HI* → H* + I* on CO-precovered Ru(0001) (9.8 CO/nm²) (cell cross-section 1.02 nm^2) was studied in harmonic transition-state theory on RPBE//rev-vdW-DF2 (remark: the saddle is mainly another motion than the bond's breaking), where its 300 °C reverse rate constant per site at unit coverages, log10(k/s⁻¹) equals -0.4.
the reaction Mo(C6H6)2* + O* → Mo(cyclo[CCHCHCHCHCH])(C6H6)* + OH* on Mo(111) was studied in harmonic transition-state theory on optB88-vdW//rev-vdW-DF2 (remark: the same calculation in rev-vdW-DF2 missed its lab check on barriers; an adsorbate's ring lies on the surface, and has nearly left its metal), where its 300 °C reverse rate constant per site at unit coverages, log10(k/s⁻¹) equals -22.5.